Compound  Symmetry  Theory  Remark  Result
RhPt5  C2/m  HSE06  -  θ_D from the mean sound velocity 182.6 K
TiCuZnCd  Pmmm  PBEsol  -  θ_D from the mean sound velocity 304.8 K
VMnAl  I4mm  HSE06  -  θ_D from the mean sound velocity 658.7 K
Cd4STe3  Pmn21  SevenNet-l3i5 (machine-learned potential)  -  θ_D from the mean sound velocity 159.1 K
Cd2HgZnS4  P-4m2  LDA  -  θ_D from the mean sound velocity 226.5 K
ordered Cs0.5K1.5AuBi  Pm  SevenNet-l3i5 (machine-learned potential)  doubtful: it relaxed to a cell whose proportions differ from the given one's by over 8%  θ_D from the mean sound velocity 83.85 K
YAgGa  P63/mmc  PBEsol  -  θ_D from the mean sound velocity 310.2 K
PbMgCd2Zn2Se6  Cm  PBEsol  -  θ_D from the mean sound velocity 178.8 K; m_h* (harmonic average over directions) 1.015 mₑ
CaCu2GeS4  I222  HSE06  -  θ_D from the mean sound velocity 267.6 K
Na2ScBiS4  P2/m  PBEsol  -  θ_D from the mean sound velocity 323.0 K
Ag2HgPbSTe3  Cm  PBEsol  -  θ_D from the mean sound velocity 132.7 K
La4N2Te3  C2/c  PBEsol  -  θ_D from the mean sound velocity 226.8 K
SrCaO4  C2  LDA  -  θ_D from the mean sound velocity 457.6 K
HfPt2Cu  P4/mmm  PBEsol  -  θ_D from the mean sound velocity 265.2 K
SnSi5  P2/m  PET-OMAD-S (machine-learned potential)  -  θ_D from the mean sound velocity 420.4 K
NaHgI3  C2/m  PBEsol  -  θ_D from the mean sound velocity 76.99 K